Simulation summary

Within r2SCAN meta-GGA, Cs4KTlTi2O7 in P2_1 is found to have a rigidity modulus of 9.8 GPa and a modulus of elasticity of 25.7 GPa.
Within r2SCAN meta-GGA, Ca2P in R-3m is found to have a theoretical density of 1.81 g/cm3, an E_compound − E_competing phases of 107 meV atom⁻¹, a cohesive energy per atom of 3.54 eV atom⁻¹ and a DOS at E_F of 0.31 per eV per atom.
Within r²SCAN+U, at 300 K with vibrations, MnTiO4 (manganese titanium oxide) in Cmmm is found to have a r2SCAN+U volume at 300 K including vibrational effects of 9.97 Å3/atom.
BiMgVO5 (bismuth magnesium vanadium oxide) in P2_1/c (temperature: 300) was studied in HSE06 hybrid DFT, where its κ_L,c (300 K, BTE, HSE06) equals 2.73 W m-1 K-1.